Calculated properties

rev-vdW-DF2 predicts that adsorbed CH2CHN(CH2)CH2 on Si-terminated NiSi2(111) has a minimum adsorbate–surface C–Si distance of 1.99 angstrom, a C–C bond length in the adsorbate of 1.43 angstrom and a length of the longest C-N bond within the adsorbed species of 1.47 angstrom.
rev-vdW-DF2 predicts that chain-C6 adsorbed on Ru/Si-terminated CsCl-type RuSi(110) (chain-C6: a chain of bare carbon atoms) has a minimum adsorbate–surface C–Si distance of 1.88 angstrom, a minimum adsorbate–surface C–Ru distance of 2.16 angstrom and a d_max(C-C) within the adsorbate of 1.35 angstrom.
rev-vdW-DF2 predicts that CH2 adsorbed on Mo/Si-terminated tetragonal MoSi2(110) has a minimum adsorbate–surface C–Si distance of 1.94 angstrom, a minimum adsorbate–surface C–Mo distance of 2.41 angstrom, a minimum adsorbate–surface H–Mo distance of 2.00 angstrom and a length of the longest C-H bond within the adsorbed species of 1.19 angstrom.
rev-vdW-DF2 gives CH2CHCH on the Co/Si-terminated (110) surface of CoSi2 a minimum adsorbate–surface C–Si distance of 1.87 angstrom, a minimum adsorbate–surface C–Co distance of 2.08 angstrom, a length of the longest C-H bond within the adsorbed species of 1.11 angstrom and a d_max(C-C) within the adsorbate of 1.51 angstrom.
rev-vdW-DF2 predicts that CH2CH adsorbed on Si-terminated tetragonal WSi2(112) has a minimum adsorbate–surface C–Si distance of 1.92 angstrom, a length of the longest C-H bond within the adsorbed species of 1.11 angstrom and a C–C bond length in the adsorbate of 1.52 angstrom.
rev-vdW-DF2 gives cyclo[CCHCHCHCH] adsorbed on Si-terminated C49-TiSi2(021) (axes a < c < b) a minimum adsorbate–surface C–Si distance of 1.89 angstrom, a minimum adsorbate–surface C–Ti distance of 2.27 angstrom, a d_max(C-C) within the adsorbate of 1.56 angstrom and a length of the longest C-H bond within the adsorbed species of 1.10 angstrom.
rev-vdW-DF2 predicts that CH2CHCHCCH2 adsorbed on Ni/Si-terminated NiSi(010) (axes b < a < c) has a minimum adsorbate–surface C–Si distance of 1.90 angstrom, a minimum adsorbate–surface C–Ni distance of 2.24 angstrom and a d_max(C-C) within the adsorbate of 1.50 angstrom.
rev-vdW-DF2 gives surface-bound CHC on IrSi (011) in the b < a < c axis setting, Si-terminated a minimum adsorbate–surface C–Si distance of 1.80 angstrom, a minimum adsorbate–surface C–Ir distance of 2.08 angstrom, a C–C bond length in the adsorbate of 1.42 angstrom and an adsorbate C–H bond length of 1.09 angstrom.
rev-vdW-DF2 gives CH2CCHC adsorbed on the Si-precovered (13.7 nm⁻²), Co/Si-terminated (100) surface of CoSi (surface cell area 1.17 nm²) a minimum adsorbate–surface C–Si distance of 1.84 angstrom, a d_max(C-C) within the adsorbate of 1.47 angstrom and a length of the longest C-H bond within the adsorbed species of 1.10 angstrom.
rev-vdW-DF2 predicts that cyclic CH2CH2CH2CHCH adsorbed on Si-terminated TaSi2(10-12) has a minimum adsorbate–surface C–Si distance of 1.92 angstrom, a minimum adsorbate–surface C–Ta distance of 2.77 angstrom, a minimum adsorbate–surface H–Ta distance of 2.13 angstrom, a d_max(C-C) within the adsorbate of 1.56 angstrom and an adsorbate C–H bond length of 1.15 angstrom.
rev-vdW-DF2 predicts that CH3C(CH)OH adsorbed on Si-terminated MnP-type RhSi(011) (axes b < a < c) has a minimum adsorbate–surface C–Si distance of 1.84 angstrom, a length of the longest C-H bond within the adsorbed species of 1.10 angstrom, a d_max(C-C) within the adsorbate of 1.50 angstrom, an adsorbate C–O bond length of 1.35 angstrom and an adsorbate O–H bond length of 1.00 angstrom.
rev-vdW-DF2 gives adsorbed CCC on Si-terminated NbSi2(10-12) (remark: the surface itself rearranges) a minimum adsorbate–surface C–Si distance of 1.89 angstrom, a minimum adsorbate–surface C–Nb distance of 2.27 angstrom and a d_max(C-C) within the adsorbate of 1.37 angstrom.
rev-vdW-DF2 predicts that cyclo[CCHCHCHCHCH] adsorbed on Si-terminated TiSi(210) (axes b < c < a) has a minimum adsorbate–surface C–Si distance of 1.91 angstrom, a minimum adsorbate–surface C–Ti distance of 2.34 angstrom and a d_max(C-C) within the adsorbate of 1.43 angstrom.